Formula  Case  Method  Remark  Gibbs free energy of activation ΔG‡ at 25 °C for the greatest climb from the reactants or any previously reached minimum [kJ/mol]
hydrolysis of the Si–N bond in the silicon nitride cluster model Si(NH2)2(OH)-N(SiH3)2 by water in aqueous solution  alt. to lowest path found, associative mechanism, pure H₂O, 3 additional explicit H₂O  PBE0-D3(BJ)/SMD//B3LYP-D4  this method missed its lab check; ωB97M-V's Si-N barriers are far below those from measured etch rates  76.8